Simulation summary

hydroxylated monoclinic HfO₂(1̄11) with terminal and bridging OH densities of 2.3 and 2.3 nm⁻² respectively, band of the Mo-O stretch of O bonded to three Hf and Mo (mixed with the Mo-O stretch of OH bonded to Hf and Mo; Hf-O stretch of O bonded to three Hf and Mo; one mode per cell) at the reacting site after the step O-MoF5* + H2O → O-MoF4(OH)* + HF (earlier: MoF6 binds at O-H and loses F as HF), 1.3 nm² supercell / PBEsol (remark: other bonds also changed, which the equation doesn't show; the product may have lower forms) / ⟨d⟩ of the stretching bonds 2.031 Å
S-doped Σ13 (314̄0)[0001] symmetric tilt grain boundary in hcp Ru, solute concentration at the boundary of 1 atom/0.83 nm² / RPBE (remark: only its sign in r2SCAN was checked against measurements; the host has moments that may be an artifact) / Rice-Wang ΔW_sep per solute, most favorable free-surface site on either side of the fracture (< 0 embrittling) -2.79 eV
amorphous Al2O3 on amorphous InGaZnO4, Zn atom (bonded to 4 O at 1.92 to 2.08 Å; 3.3 Å from the defect's centre; 1.7 Å into the amorphous InGaZnO4 from the interface) at an O vacancy with added 2 H (charge +4; 1.9 Å into the amorphous InGaZnO4 from the interface) in a stack / r2SCAN ΔSCF on HSE06 geometries (remark: atoms' shifts narrowly missed their lab check; one small model of the interface; includes a wider rearrangement of the stack; atoms move off their sites; the passivant doesn't stay bonded at the defect) / Zn 2p CLS vs. mean BE inside defect-free a-InGaZnO₄ 0.98 eV
gas-phase formation of Al(CH₃CH₂O)(CH₃)Cl and CH₄ from Al(CH₃)₂Cl and CH₃CH₂OH by protonolysis / transition-state theory with Eckart tunneling on ωB97M-V//ωB97X-D3(BJ) (remark: this method missed its lab check on rates; overstated, as the saddle lies below the reactants) / log10 of the high-pressure-limit rate constant (cm³ molecule⁻¹ s⁻¹) at 100 °C -12.2 / log10 of the high-pressure-limit rate constant (cm³ molecule⁻¹ s⁻¹) at 200 °C -12.8 / log10 of the high-pressure-limit rate constant (cm³ molecule⁻¹ s⁻¹) at 300 °C -13.1 / log10 of the high-pressure-limit rate constant (cm³ molecule⁻¹ s⁻¹) at 400 °C -13.4
glassy In₂O₃, O atom (bonded to 4 In at 2.11 to 2.18 Å), sample 5, generated by quenching, no defect introduced / r2SCAN with semicore states (remark: such values missed their lab check; a learned potential made the glass) / ¹⁷O C_Q -1.12 MHz
AlN(101̄0) with one NH₂ adsorbed at each top-layer Al site and one H at each top-layer N site, C atom (bonded to 3 H and Al; C-Al 1.97 Å) of intact adsorbed AlMe3, θ = 1.08 nm⁻² / PBEsol ΔSCF on r2SCAN+rVV10 geometries (remark: its lab check passed, but had no case like this) / C 1s core-level binding energy (CLBE, from the surface's pre-adsorption vacuum level, aligned to one measured peak) 287.10 eV
the reaction Mo(NH3)I3* → MoI3* + NH3* on Mo/N-terminated β-Mo2N(001) / harmonic transition-state theory on RPBE//rev-vdW-DF2 (remark: the program warned about an electronic state; no saddle, as the path falls straight to the products; further bonds break past the saddle) / log₁₀(k_−1/s⁻¹), reverse step, per site with θ = 1 for each reacting adsorbate, T = 300 °C 9.2
reaction Ni(CH2CHCH2)(Cp)* → Ni(cyclo[CCHCHCHCH])(CH2CHCH2)* + H* on Ni-terminated δ-Ni2Si(100) (axes b < a < c) precovered with 1.9 CH2CHCH2 per nm², 1.05 nm² surface supercell / RPBE//rev-vdW-DF2 (remark: the layer rearranges into a higher form than its reference, and a lower one may exist; an adsorbate's ring lies on the surface, and has nearly left its metal; the barrier may be too high, as the path starts above the reactants' lowest state; the reactant is unbound in this method, so this means little) / activation energy from the adsorbed reactant 0.92 eV
dissociation of C₂H₆* into C₂H₅* and H* on the Si-terminated HfSi(210) surface (lattice parameters b < c < a) / rev-vdW-DF2 / d(C–H) at the transition state for the bond being cleaved 1.71 Å / magnitude of the imaginary frequency at the transition state in the rigid-slab approximation 966 cm⁻¹ / net charge on the adsorbate at the saddle point (Bader partitioning) -0.59 e / zero-point energy contribution to the forward activation barrier -0.19 eV
hafnon (hafnium(IV) silicate), nearest-neighbor B_Si–V_O pair, charge 0, spin 1/2, about Cs symmetry, nucleus: Hf with 7 O at 2.10 to 2.26 Å, with the most spin / HSE06 (remark: hardly checked against measurements for such a metal; the orbital term is left out, and may be large; the isotropic part lacks core polarization) / ¹⁷⁷Hf A-tensor eigenvalue of smallest magnitude 153 MHz / ¹⁷⁷Hf HFC principal value Aii (second largest in magnitude) 165 MHz / largest-magnitude principal value of the ¹⁷⁷Hf hyperfine tensor 201 MHz
4H-carborundum, nearest-neighbor Mg_Si–Sc_Si pair, 4H, charge state 0, S = 3/2, hexagonal and quasi-cubic Si sites, approximately Cs symmetry / DD-PBE0 on HSE06 geometries (remark: such values missed their lab check; the ground state is unsure; not corrected for spin contamination; values under 150 MHz may be the supercell's; D's sign means little) / ZFS parameter D (spin-spin only) -231 MHz / unsigned ZFS E value (electron spin dipolar term only) 75 MHz
α-aluminum(III) oxide, Ruᵢ center, charge +1, spin 1/2, about Ci symmetry, nucleus: O with 4 Al at 1.89 to 2.13 Å and 1 Ru at 2.08 Å, 2.08 Å from the atom with the most spin, mean of 4 alike / HSE06 (remark: the sign means little, as η is near 1) / ¹⁷O nuclear quadrupole coupling e²Qq/h 2.17 MHz / electric field gradient asymmetry parameter 0.90